Computed values

* Ru2Si (space group Pnma), free-standing 0.61 nm diameter [010] nanowire, 9 atoms per repeat, as Ru6Si3: r2SCAN proportion of bulk bonds up to 2.94 Å long missing from the unrelaxed as-cut structure 41 %, share of atoms with fewer nearest neighbours than in the bulk (ideal cut) 100 %
* OsSi (space group Pm-3m), free-standing 0.48 nm diameter [110] nanowire, 6 atoms per repeat, as Os3Si3: r2SCAN proportion of bulk bonds up to 3.05 Å long missing from the unrelaxed as-cut structure 57 %, share of atoms with fewer nearest neighbours than in the bulk (ideal cut) 100 %
* tungsten silicide (space group I4/mmm), freestanding 2-nm-diameter nanowire oriented along the [110] direction, 106-atom W36Si70 repeat unit: r2SCAN proportion of bulk bonds up to 3.13 Å long missing from the unrelaxed as-cut structure 13 %, share of atoms with fewer nearest neighbours than in the bulk (ideal cut) 43 %